Simulation summary

- 6-micron zincblende BN film with a doping level of 2 x 10^15 cm^-3: VASP (PBE) breakdown voltage VB 2200 V, field at which an electron creates 10⁴ electron–hole pairs per centimetre travelled 7.30 MV/cm, hole ionization threshold 6.45 eV
- 10-micron zincblende SiC film with a doping level of 5 x 10^15 cm^-3: PBE bands corrected to HSE06 with PBE electron-phonon scattering, in energy-diffusion and device equations breakdown voltage VB 751 V
- AlGaN2 (2H polytype, 20 µm layer, dopant conc. 3.7E+15 cm⁻³): VASP (mBJ) breakdown voltage VB 8040 V, peak breakdown field 4.78 MV/cm, log10 of the tunneling current density at breakdown -9.09 A/cm², hole ionization threshold 5.68 eV
- InP layer with thickness d = 0.5 µm and doping N = 3·10¹⁶ cm⁻³: diode avalanche simulation with ionisation coefficients from HSE06-matched PBE bands and PBE phonons breakdown voltage VB 26.4 V
- 5 um, 1e17 cm^-3 doped 2H-GaN layer: Quantum ESPRESSO (PBE) breakdown voltage VB 152 V, peak breakdown field 2.44 MV/cm, log10 of the tunneling current density at breakdown 0.522 A/cm², hole ionization threshold 2.93 eV